Simulation summary

HSE06 gives a defect pair of Hf-site Ca and Hf-site Nb in m-HfO2 (charge -2, spin 1/2, about C1 symmetry, nucleus: O with 1 Nb at 2.03 Å and 2 Hf at 2.06 to 2.11 Å, 2.03 Å from the atom with the most spin) (remark: the sign means little, as η is near 1) a ¹⁷O quadrupolar coupling constant C_Q of 1.63 MHz and an asymmetry parameter η of 0.97.
r²SCAN on HSE06 geometries predicts that Hf-site Co in ordered Hf0.5Zr0.5O2 (space group Pc, #7) (polar orthorhombic phase, Hf and Zr in alternate (001) planes, charge 0, spin 5/2, about C1 symmetry, nucleus: O with 1 Hf at 2.02 Å, 1 Co at 2.09 Å and 1 Zr at 2.12 Å, 2.09 Å from the atom with the most spin) (remark: a lower, rearranged state exists) has a ¹⁷O quadrupolar coupling constant C_Q of -2.52 MHz and a net spin within the atom's Voronoi cell of 0.148 electrons.
PBEsol on HSE06 geometries predicts that a defect pair of Al-site Mg and Al-site Zn in corundum (Al2O3) (charge 0, spin 1, about C1 symmetry, nucleus: O with 3 Al at 1.87 to 2.00 Å and 1 Zn at 2.05 Å, 2.63 Å from the atom with the most spin) (remark: the sign means little, as η is near 1) has a ¹⁷O quadrupolar coupling constant C_Q of -2.82 MHz.
r²SCAN on HSE06 geometries gives S on O's site in β-Ga2O3 (space group C2/m) (charge +3, spin 1/2, on the O site with 3 Ga at a mean 1.91 Å, about C1 symmetry, nucleus: O with 3 Ga at 1.86 to 1.98 Å, 2.7 Å from the atom with the most spin) (remark: this charge is never the stable one) a ¹⁷O quadrupolar coupling constant C_Q of 3.75 MHz and a net spin within the atom's Voronoi cell of 0.087 electrons.
r²SCAN on HSE06 geometries predicts that Hf on Si's site next to S on O's site in alpha-quartz SiO2 (space group P3221) (charge +3, spin 1/2, about C1 symmetry, nucleus: O with 2 Si at 1.59 to 1.64 Å, 3.01 Å from the atom with the most spin) has a ¹⁷O quadrupolar coupling constant C_Q of -5.65 MHz and a net spin within the atom's Voronoi cell of 0.013 electrons.